compound  case  functional  remark  mean ICOHP of the intact back bonds to Al before the modification (surface Al bonded to 2 H of the added atoms) [eV]  mean ICOHP of the intact back bonds to Al after the modification (surface Al bonded to 2 H of the added atoms) [eV]
H/Al(100) with 9.4 H atoms nm⁻² adsorbed on the originally clean surface  simulation cell with a 1.27 nm² cross-section parallel to the surface  r2SCAN+rVV10  from a provisional projection  -2.06  -1.73